MACE-MPA-0 (machine-learned potential) run on CdGeLi2O4 [Pmn21] finished: compression modulus = 79 GPa
PET-OMat-S (machine-learned potential) run on FeMnP2 [Pmn21] finished: compression modulus = 177 GPa